According to r²SCAN+rVV10, the reaction O-BEt2* + NH3 → O-BEt(NH2)* + C2H6 (co-reactant's ligand exchange; following O-H* + BEt3 → O-BEt2* + C2H6; the grafted B is bonded to one O of the surface) on low-cristobalite SiO<sub>2</sub>(101) carrying 4.9 single (Q³) SiOH groups per 100 Å² (lateral cell size 1.63 nm²) has a lower bound on the imaginary barrier frequency ω‡ of 844 cm-1.

According to r²SCAN+rVV10, the reaction SiH2(NHtBu)2 → SiH2(NHtBu)* + NHtBu* (dissociative adsorption) on bare Si(100), with buckled dimers (p(2×2)) (1.18 nm² cell) (remark: crowded by its periodic images; so low a frequency is only rough) has a lower bound on the imaginary barrier frequency ω‡ of 79 cm-1.

At the r²SCAN+rVV10 level, the etch step (*Ge)2(*GeH)Ge(OCH3) + H2O(g) → (*Ge)2Ge(OCH3)(OH) + *GeH2 (H2O breaking the Ge-Ge dimer bond) on H-terminated Ge(100)-(2×1) (one H per dimer atom) (1.28 nm² slab model) (remark: so low a frequency is only rough) shows a TS imag. freq. (lower limit) of 123 cm-1.